First-principles data

1. monoclinic HfO2, sulfur replacing oxygen next to an oxygen vacancy, charge -1, spin 1/2, on the O site with 3 Hf at a mean 2.08 Å and the O site with 3 Hf at a mean 2.08 Å, about C1 symmetry, nucleus: O with 4 Hf at 2.14 to 2.26 Å, 2.14 Å from the atom with the most spin: DD-PBE0 on HSE06 geometries (remark: this charge is never the stable one) isotropic ¹⁷O hyperfine coupling a -2.32 MHz, axial ¹⁷O hyperfine coupling b (A∥ = a + 2b) -6.21 MHz, net spin on the atom (in its Voronoi cell) 0.074 electrons